Simulation summary

Compound & Space group & System & Method & Remark & Result \\
\hline
manganese aluminum gallium germanide (Mn4AlGa3Ge4) & I4mm & - & DFT (PBEsol) & - & density of electronic states g(E) within roughly 0.4 eV on either side of the Fermi level 0.563 states/eV per atom; spin polarisation of the electronic states near the Fermi level -42.29 %; G_VRH 63.41 GPa; E_Hill 164.7 GPa; highest Γ-point phonon frequency of the simulation cell 348.7 1/cm; maximum atom-resolved spin moment 1.707 Bohr magnetons \\
HfSTe7Zr3 & P3m1 & neutral Zr vacancy defect (VZr) (site 2 of 3), supercell of 48 atoms & optPBE-vdW & - & density of electronic states g(E) within roughly 0.4 eV on either side of the Fermi level 0.376 states/eV per atom \\
copper aluminum selenide (CuAl2Se4) & P-42m & neutral Al vacancy defect (VAl), supercell of 28 atoms & DFT-LDA & doubtful: the average over energy may be far from the value at the Fermi level itself, and can even change the other way & density of electronic states g(E) within roughly 0.4 eV on either side of the Fermi level 0.398 states/eV per atom \\
SnPtS2Te2 & P3m1 & Cl substituting for S (site 1 of 2), 1 in 8 & r2SCAN+rVV10 & - & density of electronic states g(E) within roughly 0.4 eV on either side of the Fermi level 0.350 states/eV per atom \\
RuRh4Al5 & P4/mmm & - & HSE03 & - & density of electronic states g(E) within roughly 0.4 eV on either side of the Fermi level 0.181 states/eV per atom \\
ZrTi5C6 & C2/m & P substituting for C (site 1 of 2), 1 in 18 & r2SCAN meta-GGA & - & density of electronic states g(E) within roughly 0.4 eV on either side of the Fermi level 0.157 states/eV per atom \\
lanthanum iridium platinum phosphide (La2Ir2Pt2P3) & I-4m2 & neutral La vacancy defect (VLa), supercell of 36 atoms & HSE06 hybrid DFT & - & density of electronic states g(E) within roughly 0.4 eV on either side of the Fermi level 0.210 states/eV per atom \\
zirconium zinc nitride (Zr2ZnN) & R-3m & Sn at the Zr position (SnZr), on 1 of 14 sublattice sites & DFT (PBEsol) & - & density of electronic states g(E) within roughly 0.4 eV on either side of the Fermi level 0.486 states/eV per atom \\